{"compound": "trirutile VTa2O6", "system": "lutetium-for-tantalum substitution, 1 of 8 replaced", "method": "OFR2", "remark": "not the ground state", "total spin moment m_s of the cell [μ_B]": 10, "maximum local spin moment [μ_B]": 2.163}
{"compound": "double perovskite OsFeCa2O6", "system": "neutral osmium antisite on the iron site, supercell of 40 atoms", "method": "DFT (PBEsol)", "remark": "doubtful: the moment doesn't fit the electron count, so bands are partly filled on this k-mesh", "total spin moment m_s of the cell [μ_B]": 9.331, "maximum local spin moment [μ_B]": 3.550}
{"compound": "eta-carbide-type Cu2Ti4O", "system": "zinc-for-copper substitution, 1 of 8 replaced", "method": "HSE06 hybrid DFT", "total spin moment m_s of the cell [μ_B]": 7.308, "maximum local spin moment [μ_B]": 0.599}
{"compound": "VBaS2O8", "space_group": "R-3", "system": "chromium-for-vanadium substitution, 1 of 4 replaced", "method": "DFT (PBEsol)", "total spin moment m_s of the cell [μ_B]": 13, "maximum local spin moment [μ_B]": 3.315}
{"compound": "MgInBr3", "space_group": "Pnma", "system": "neutral In-on-Mg antisite, 40-atom cell", "method": "AM05", "remark": "doubtful", "total spin moment m_s of the cell [μ_B]": 0.319, "maximum local spin moment [μ_B]": 0.114}
{"compound": "Ag4Br3I", "space_group": "I-42m", "system": "neutral iodine-site vacancy, supercell of 32 atoms", "method": "r2SCAN+D3(BJ)", "remark": "doubtful", "total spin moment m_s of the cell [μ_B]": 0.500, "maximum local spin moment [μ_B]": 0.024}
{"compound": "MoRb2O2S2", "space_group": "C2/c", "system": "niobium-for-molybdenum substitution, 1 of 4 replaced", "method": "r2SCAN meta-GGA", "total spin moment m_s of the cell [μ_B]": 1, "maximum local spin moment [μ_B]": 0.347}
{"compound": "α-quartz germanium dioxide", "system": "rhodium-for-germanium substitution, 16.7% Rh substitution", "method": "optB86b-vdW", "total spin moment m_s of the cell [μ_B]": 1, "maximum local spin moment [μ_B]": 0.589}
{"compound": "SnAgLa3S7", "space_group": "P6_3", "system": "iodine-for-sulfur substitution (site 3 of 3), 1 of 28 replaced", "method": "r2SCAN+D3(BJ)", "total spin moment m_s of the cell [μ_B]": 1, "maximum local spin moment [μ_B]": 0.182}
{"compound": "WMn3O6", "space_group": "R-3", "system": "molybdenum-for-tungsten substitution (site 1 of 2), 1 of 4 replaced", "method": "DFT (PBEsol)", "remark": "not the ground state", "total spin moment m_s of the cell [μ_B]": 60, "maximum local spin moment [μ_B]": 4.337, "median optical transition energy [eV]": 1.273}
{"compound": "boron oxide-II", "system": "bromine-for-oxygen substitution (3-fold site), 1 of 18 replaced", "method": "r2SCAN+D3(BJ)-ATM", "total spin moment m_s of the cell [μ_B]": 1, "maximum local spin moment [μ_B]": 0.148}
{"compound": "AlSeI", "space_group": "C2/m", "system": "Te substituting for I, 1 in 12", "method": "r2SCAN+D3(BJ)-ATM", "total spin moment m_s of the cell [μ_B]": 1, "maximum local spin moment [μ_B]": 0.403}
{"compound": "Ti2Pt2GeSi", "space_group": "R3m", "system": "neutral Ge vacancy (site 2 of 2), 48-atom cell", "method": "DFT (PBEsol)", "remark": "doubtful", "total spin moment m_s of the cell [μ_B]": 0.200, "maximum local spin moment [μ_B]": 0.036}
{"compound": "Al4InCuO8", "space_group": "F-43m", "system": "neutral fluorine in an interstitial position, supercell of 28 atoms", "method": "TASK", "total spin moment m_s of the cell [μ_B]": 1, "maximum local spin moment [μ_B]": 0.538}
{"compound": "Zn4MgO5", "space_group": "R3m", "system": "nitrogen-for-oxygen substitution (site 4 of 5), 20% N substitution", "method": "MS2", "remark": "doubtful", "total spin moment m_s of the cell [μ_B]": 0.477, "maximum local spin moment [μ_B]": 0.321}
{"compound": "Ba2Ca2PBiO", "space_group": "I4mm", "system": "neutral calcium interstitial, supercell of 35 atoms", "method": "DFT (PBEsol)", "remark": "doubtful: the moment doesn't fit the electron count, so bands are partly filled on this k-mesh", "total spin moment m_s of the cell [μ_B]": 1.276, "maximum local spin moment [μ_B]": 0.074}